Calculated properties

DFT (r2SCAN) predicts that CaYPtCu in F-43m has a colour CIELAB (L*) of 72, a colour CIELAB (a*) of 4, a colour CIELAB (b*) of 11 and a colour CIELAB (C*) of 12.
DFT (r2SCAN) predicts that Zr9Cu2P4 in P4/mbm has a colour CIELAB (L*) of 75, a colour CIELAB (a*) of 2, a colour CIELAB (b*) of 5 and a colour CIELAB (C*) of 5.
r2SCAN+rVV10 gives Y2N in R-3m, #166 a colour CIELAB (L*) of 68, a colour CIELAB (a*) of 1, a colour CIELAB (b*) of 22 and a colour CIELAB (C*) of 22.
DFT (r2SCAN) gives Zr3Cu4Sn2 in P-62m a colour CIELAB (L*) of 77, a colour CIELAB (a*) of -1, a colour CIELAB (b*) of 3 and a colour CIELAB (C*) of 3.
DFT (r2SCAN) gives CeRh2As2 in P4/nmm, #129 a colour CIELAB (L*) of 74, a colour CIELAB (a*) of 2, a colour CIELAB (b*) of 5 and a colour CIELAB (C*) of 6.
DFT (r2SCAN) gives PdAu2Ga8 in C2/m, #12 a colour CIELAB (L*) of 89, a colour CIELAB (a*) of 2, a colour CIELAB (b*) of 2 and a colour CIELAB (C*) of 3.
DFT (r2SCAN) gives Co5Rh in Cmmm, #65 a colour CIELAB (L*) of 84, a colour CIELAB (a*) of 0.00, a colour CIELAB (b*) of 2 and a colour CIELAB (C*) of 2.
r2SCAN+rVV10 predicts that La6Si2Te3Se in C2/m, #12 has a colour CIELAB (L*) of 61, a colour CIELAB (a*) of -1, a colour CIELAB (b*) of -2 and a colour CIELAB (C*) of 2.
DFT (r2SCAN) predicts that Hf6GeBi2 in P-62m has a colour CIELAB (L*) of 82, a colour CIELAB (a*) of -8, a colour CIELAB (b*) of 13 and a colour CIELAB (C*) of 15.
DFT (r2SCAN) predicts that Pt7Zn in Fm-3m, #225 has a colour CIELAB (L*) of 88, a colour CIELAB (a*) of 2, a colour CIELAB (b*) of 7 and a colour CIELAB (C*) of 7.
DFT (r2SCAN) gives Nb2WSi6 in C222, #21 a colour CIELAB (L*) of 77, a colour CIELAB (a*) of 0.00, a colour CIELAB (b*) of 0.00 and a colour CIELAB (C*) of 0.00.
DFT (r2SCAN) predicts that CoSn-type RhPb has a colour CIELAB (L*) of 81, a colour CIELAB (a*) of -2, a colour CIELAB (b*) of 10 and a colour CIELAB (C*) of 10.